Computed values

At the PBEsol level, the neutral point defect V(Ti) in TiNbC2 (space group P4/mmm) (32-atom cell) shows a density of states within about 0.4 eV of the Fermi level of 0.283 states/eV per atom.

According to PBE, the point defect C(N) (next to 6 Hf) in Hf2Zr2N3 (space group R3m) (1 in 12) (remark: doubtful) has a density of states within about 0.4 eV of the Fermi level of 0.432 states/eV per atom.

At the r2SCAN+D3(BJ)-ATM level, Ti3Ta3Al2C4 (space group P3m1) shows a density of states within about 0.4 eV of the Fermi level of 0.329 states/eV per atom.

At the BLYP level, LiPdAl2 (space group Fm-3m) shows a density of states within about 0.4 eV of the Fermi level of 0.225 states/eV per atom.

According to r²SCAN, a neutral N vacancy (next to 3 Mo and 3 W) in WMo3N4 (space group P-3m1) (32-atom cell) has a density of states within about 0.4 eV of the Fermi level of 0.387 states/eV per atom.

According to PBE, the point defect Cl(O) in rutile-type rhodium dioxide (1 in 16) has a density of states within about 0.4 eV of the Fermi level of 0.621 states/eV per atom.

At the PBEsol level, Ti3CN2 (space group P21/m) shows a density of states within about 0.4 eV of the Fermi level of 0.351 states/eV per atom.

According to revPBE, the point defect Al(Ge) in TiGeSi (space group Imm2) (20% Al) has a density of states within about 0.4 eV of the Fermi level of 0.575 states/eV per atom.